## Y2CuGe [Amm2]
DFT-LDA results
remark: doubtful: it includes the strain energy of another functional's geometry
formation energy: -0.60 eV per atom